DFT results

Calculations on the (100) surface of SrMgTiPt2 in I-4m2, #119 (8.5 Å film) with r2SCAN+SOC (remark: doubtful: it includes the strain energy of another functional's geometry) yield a surface energy of 1.24 J/m2.
With HSEsol, we obtain for the (010) surface of SrBiO2Cl in P21/m (4.2 Å film) (remark: doubtful: it includes the strain energy of another functional's geometry) a surface energy of 0.46 J/m2.
With SevenNet-l3i5 (machine-learned potential), we obtain for the (100) surface of WFe2Ni in I-4m2, #119 (7.2 Å film) a surface energy of 3.07 J/m2.
Calculations on the (110) surface of Hf3Ti2N5 in I4/mmm (8.8 Å film) with mBEEF (remark: doubtful: it includes the strain energy of another functional's geometry) yield a surface energy of 1.41 J/m2.
With r2SCAN meta-GGA, we obtain for the (110) surface of RuCo2Al3 in P4/mmm, #123 (6.1 Å film) (remark: doubtful: the cells may be in different spin or electronic states, so their differences needn't come from the stated change) a surface energy of 2.43 J/m2.
Calculations on the (100) surface of Hg3STe2 in I-4m2, #119 (6.7 Å film) with LAK (remark: doubtful: it includes the strain energy of another functional's geometry) yield a surface energy of 0.18 J/m2.
With HSE06 hybrid DFT, we obtain for the (100) surface of La2Sc2Bi2P in I4/mmm, #139 (12.1 Å film) (remark: doubtful: it includes the strain energy of another functional's geometry) a surface energy of 0.76 J/m2.
Calculations on the (110) surface of PdNi2Al3 in P4/mmm, #123 (10.3 Å film) with MACE-MPA-0 (machine-learned potential) yield a surface energy of 1.36 J/m2.
With GGA-PBEsol, we obtain for the (11-20) surface of AgInSe2 in R-3m (7.9 Å film) a surface energy of 0.45 J/m2.
With EAM (force field), we obtain for the (110) surface of Pt5Au in P4/mmm, #123 (7.9 Å film) a surface energy of 1.39 J/m2.
Calculations on the (110) surface of ScRhCoIn in F-43m, #216 (4.4 Å film) with HSE06 hybrid DFT (remark: doubtful: it includes the strain energy of another functional's geometry) yield a surface energy of 1.66 J/m2.
Calculations on the (110) surface of AuCuIn in I4mm, #107 (9.6 Å film) with SCAN (remark: doubtful: it includes the strain energy of another functional's geometry) yield a surface energy of 0.57 J/m2.
Calculations on the (001) surface of BaIrAs2 in Cmcm, #63 (9.0 Å film) with GGA-PBEsol yield a surface energy of 0.76 J/m2.
Calculations on the (0001) surface of CaIrO3 in R-3, #148 (9.7 Å film) with optB88-vdW (remark: doubtful: it includes the strain energy of another functional's geometry) yield a surface energy of 0.86 J/m2.
With BEEF-vdW, we obtain for the (110) surface of Pt4Ni in I4/m (12.9 Å film) (remark: doubtful: it includes the strain energy of another functional's geometry) a surface energy of 2.01 J/m2.
Calculations on the (101) surface of Ta2Al in I4/mcm, #140 (13.9 Å film) with r2SCAN meta-GGA yield a surface energy of 2.57 J/m2.